| Crystal | Space group | Case | Method | Electron affinity [eV] |
|---|---|---|---|---|
| Ca₂RbCl₅(100) | Immm, no. 71 | 4.2 Å slab | DFT (r2SCAN) | 1.51 |
| copper(III) oxide (Cu₂O₃) | Fdd2, no. 43 | (010)-oriented surface, 14.9 Å slab | hybrid DFT (HSE06) | 6.47 |
| ZnHgS₂ | - | (110) film, with a thickness of about 8 Å, orientation given in the ordered crystal's own axes | DFT (LDA) | 4.50 |
| scheelite-type calcium molybdate(001) | I4₁/a, no. 88 | 11.3 Å slab | HSE06@PBE | 3.37 |